Crystal & Functional & Remark & Result \\
\hline
Cs₂S₃(110) [Cmc2₁] grown on Ge(111) [Fd3̄m] & r²SCAN+rVV10 & - & ideal work of separation 0.634 J/m2; shortest distance across the interface 2.38 Å; interface dipole barrier -2.07 eV \\
P-6m2 WC(10-10) on P3221 SiO2(10-10), fit 4 & r²SCAN+rVV10 with HSE06 band edges & this method failed a lab check: a barrier's change between two metals on one substrate & barrier height Φ_Bn 3.46 eV; barrier height Φ_Bp 4.41 eV \\
WSeTe/SnS heterobilayer & r²SCAN+rVV10 with HSE06 band edges & - & conduction band offset of WSeTe with respect to SnS -0.250 eV \\
NaErS₂(0001) [R3̄m]/RbErO₂(101̄4) [R3̄m] heterojunction & r²SCAN+rVV10 with HSE06 band edges & 4f levels left out & valence band offset of NaErS₂ with respect to RbErO₂ 0.737 eV; conduction band offset of NaErS₂ with respect to RbErO₂ -1.21 eV \\